First-principles data

When Hf3GeB4 (P-6m2) is calculated with PBEsol, the formation energy from the elements is -0.96 eV atom⁻¹.